First-principles data

| Formula | Space group | Method | ΔE_f [eV atom⁻¹] |
|---|---|---|---|
| Sn4OSe3 | Pmn21 | r2SCAN+rVV10 | -0.60 |